Within PBEsol, the (1 1 0) facet of L10 NiFe (P4/mmm, tetragonal) (slab thickness = 5.3 Å) is found to have an average DOS within approximately ±0.2 eV of the Fermi level of 1.027 states/eV per atom, a degree of spin polarisation around EF of -65.01 % and a maximum local spin moment of 2.954 μB.
The (10-11) surface of SrCd2As2 (P-3m1) (3.4 Å film) was studied in HSE06@PBE, where its computed minimum direct energy gap equals 1.382 eV.
Within LDA, sodium replacing tantalum (Na_Ta) in TaNbVN₃ (P3m1, trigonal) (substituted fraction x = 1/4) is found to have an average DOS within approximately ±0.4 eV of the Fermi level of 0.352 states/eV per atom.
Within r²SCAN, Ti₂TaVGe₄Si₄ (C222, orthorhombic) is found to have a volumetric mass density of 6.917 g/cm³, an average distance from each atom to its closest neighbor of 2.549 Å, an a-axis length of 8.403 Å, a lattice constant b of 8.607 Å, a lattice constant c of 4.850 Å and an average distance d_avg from Ta to the 10 nearest atoms of 2.744 Å.